First-principles data

Formula, Functional, net atoms-in-molecules (AIM) charge of the adsorbate [e], Adsorption-induced work function change at a coverage of one adsorbate per 1.12 nm² [eV], ω_max of the adsorbate (harmonic) [cm^-1]
CH3C(O)CC(CH2)O on Mo(110), rev-vdW-DF2, -1.86, -0.49, 3127